Crystal	Symmetry	Functional	Remark	Net moment [μB per atom]
Co3S4	Fd-3m	r2SCAN+rVV10	-	0.00
GaMnO3F	Imma, #74	r2SCAN+U+rVV10	-	0.00
hexagonal bismuth phosphate	P3121, #152	r2SCAN	-	0.00
Zn2Cu3Ca	Cmmm, #65	r2SCAN	-	0.00
ScZrAs2	I41/amd	r2SCAN	-	0.00
Sr3Nb6O11	P-3m1	r2SCAN+rVV10	-	0.00
Cd5Tl2Se8	I-4m2, #119	r2SCAN+rVV10	-	0.00
B2 yttrium antimonide	-	r2SCAN	-	0.00
huntite-type neodymium aluminum borate	-	r2SCANh	4f moments left out	0.00
Zr2HfN4	Pnma, #62	r2SCAN	-	0.00
Ga2Mg2Te5	P-3m1, #164	r2SCAN+rVV10	-	0.00
KInW2O8	P-3m1	r2SCAN	-	0.00